crystal; space group; case; method; result
Nb2WCN2; Amm2; -; PBEsol; softest optical mode frequency at q = 0 (negative if unstable) 158.1 cm⁻¹
ordered Zr₀.₂₅Ti₀.₇₅Si₂; Cm; neutral vacant Ti site (site 1 of 2), 24-atom cell, from the pure elements; PBEsol; E_form 3.63 eV
PbLi₂GeS₄; I-42m; (100) surface plane, 16.2 Å film; LAK; electron affinity 4.27 eV
ordered CoP₀.₅As₀.₅; Pmn2₁; (010) surface plane, 10.4 Å film; PBEsol; work function 4.84 eV